amorphous In-Ga-O with In:Ga = 1:5, Ga atom (bonded to 4 O; to 5 O without the defect; 2.48 Å from the defect) at interstitial H (charge -1; as H on metal; nearest metals Ga at 1.5 Å, Ga at 2.5 Å, In at 2.5 Å, Ga at 3.0 Å and Ga at 3.2 Å)
functional: r2SCAN meta-GGA
remark: not checked against measurements; a learned potential made the glass; usually not the lowest form at this charge; includes a lasting rearrangement of the glass; without the cell's charged background, about 0.2 eV higher per unit of positive charge; with the core hole its sign may differ
initial-state Ga 1s binding-energy shift (relative to its element's mean in the defect-free film): -0.17 eV
initial-state Ga 1s binding-energy shift (relative to the same atom without the defect): -0.21 eV

amorphous InGaZnO4 of low density (5.24 g/cm³), Ga atom (bonded to 4 O; 3.22 Å from the defect) at an O vacancy holding two H (charge 0; as two H on metals; the missing O was bonded to 2 In and 2 Zn; nearest metals In at 1.9 Å, In at 2.2 Å, Zn at 2.3 Å, Zn at 2.3 Å and Ga at 3.4 Å)
functional: r2SCAN meta-GGA
remark: not checked against measurements; a learned potential made the glass; with the core hole its sign may differ
initial-state Ga 1s binding-energy shift (relative to its element's mean in the defect-free film): 0.06 eV
initial-state Ga 1s binding-energy shift (relative to the same atom without the defect): 0.26 eV

amorphous 1:4:1 indium-gallium-zinc oxide, Ga atom (bonded to 4 O; 3.48 Å from the defect) at interstitial H (charge +1; as a hydroxyl; nearest metals In at 2.4 Å, Ga at 2.5 Å, Ga at 2.6 Å, Ga at 2.8 Å and Ga at 3.0 Å)
functional: r2SCAN meta-GGA
remark: not checked against measurements; a learned potential made the glass; without the cell's charged background, about 0.2 eV higher per unit of positive charge; with the core hole its sign may differ
initial-state Ga 1s binding-energy shift (relative to its element's mean in the defect-free film): 0.11 eV
initial-state Ga 1s binding-energy shift (relative to the same atom without the defect): 0.09 eV

amorphous Ga-Zn-O with Ga:Zn = 2:1, Ga atom (bonded to 4 O; to 5 O without the defect; 3.13 Å from the defect) at an O vacancy (charge +2; the missing O was bonded to 2 Ga and 1 Zn; nearest metals Zn at 2.6 Å, Ga at 2.9 Å, Ga at 3.0 Å, Ga at 3.1 Å and Ga at 3.2 Å)
functional: r2SCAN meta-GGA
remark: not checked against measurements; a learned potential made the glass; without the cell's charged background, about 0.2 eV higher per unit of positive charge; with the core hole its sign may differ
initial-state Ga 1s binding-energy shift (relative to its element's mean in the defect-free film): -0.03 eV
initial-state Ga 1s binding-energy shift (relative to the same atom without the defect): 0.43 eV

amorphous 1:3:6 indium-gallium-zinc oxide, Ga atom (bonded to 4 O; 2.50 Å from the defect) at an O vacancy (charge +2; the missing O was bonded to 1 Ga and 3 Zn; nearest metals Zn at 2.2 Å, Ga at 2.5 Å, Zn at 2.6 Å, Zn at 2.7 Å and Zn at 3.4 Å)
functional: r2SCAN meta-GGA
remark: not checked against measurements; a learned potential made the glass; without the cell's charged background, about 0.2 eV higher per unit of positive charge; with the core hole its sign may differ
initial-state Ga 1s binding-energy shift (relative to its element's mean in the defect-free film): 0.80 eV
initial-state Ga 1s binding-energy shift (relative to the same atom without the defect): 0.49 eV

amorphous In-Ga-Zn oxide (In:Ga:Zn = 5:1:6), Ga atom (neighbours O at 1.81, 1.82 and 1.84 Å; H at 1.67 Å; nearest metal In at 3.12 Å; 1.66 Å from the defect) at an O vacancy holding two H (charge +2; as one H on metal and a hydroxyl; the missing O was bonded to 2 In and 1 Ga; nearest metals Ga at 1.7 Å, In at 2.1 Å, Zn at 3.2 Å, In at 3.3 Å and Zn at 3.4 Å)
functional: r2SCAN meta-GGA
remark: not checked against measurements; a learned potential made the glass; without the cell's charged background, about 0.2 eV higher per unit of positive charge; with the core hole its sign may differ
initial-state Ga 1s binding-energy shift (relative to its element's mean in the defect-free film): 0.54 eV
initial-state Ga 1s binding-energy shift (relative to the same atom without the defect): 0.34 eV

amorphous Ga$_2$O$_3$, Ga atom (bonded to 5 O; 3.37 Å from the defect) at an O vacancy holding one H (charge +1; as H on metal; the missing O was bonded to 3 Ga; nearest metals Ga at 1.7 Å, Ga at 2.5 Å, Ga at 2.6 Å, Ga at 3.6 Å and Ga at 3.6 Å)
functional: r2SCAN meta-GGA
remark: not checked against measurements; a learned potential made the glass; includes a lasting rearrangement of the glass; without the cell's charged background, about 0.2 eV higher per unit of positive charge; with the core hole its sign may differ
initial-state Ga 1s binding-energy shift (relative to its element's mean in the defect-free film): -0.34 eV
initial-state Ga 1s binding-energy shift (relative to the same atom without the defect): -0.06 eV

amorphous In-Ga-Zn oxide (In:Ga:Zn = 1:1:2), Ga atom (bonded to 5 O; to 4 O without the defect; 2.50 Å from the defect) at interstitial H (charge -1; as a hydroxyl; nearest metals Zn at 2.3 Å, Zn at 2.3 Å, Ga at 2.5 Å, Ga at 2.8 Å and In at 3.0 Å)
functional: r2SCAN meta-GGA
remark: not checked against measurements; a learned potential made the glass; metals trap two of the electrons, and in HSE06 such forms are almost never as stable as charge +1; without the cell's charged background, about 0.2 eV higher per unit of positive charge; with the core hole its sign may differ
initial-state Ga 1s binding-energy shift (relative to its element's mean in the defect-free film): -0.35 eV
initial-state Ga 1s binding-energy shift (relative to the same atom without the defect): -0.34 eV